Computed values

interstitial H near the interface of non-crystalline SiO$_2$ on β-Ga$_2$O$_3$($\bar{2}$01), 0.1 Å into the β-Ga2O3 from interface 2, bonded to 1 O at charge +1, bonded to 1 Ga at charge -1 by r2SCAN (remark: one site in one model; one charge is only metastable; the H stays a proton, with its electrons on the stack's own atoms; the same calculation in HSE06 missed its lab check) → charge transition level (CTL) +1/0 with the β-Ga$_2$O$_3$ VBM set to zero 4.44 eV
C on O's site with added H near the interface of amorphous Al2O3 on β-Ga2O3(-201), 0.8 Å into the β-Ga2O3 from interface 1 by TASK (remark: one site in one model; the passivant doesn't stay bonded at the defect; the defect moves or rebonds away from this site; includes a wider rearrangement of the stack; an unsure charge correction; the same calculation in HSE06 missed its lab check) → charge transition level (CTL) +7/+5 with the β-Ga$_2$O$_3$ VBM set to zero 1.59 eV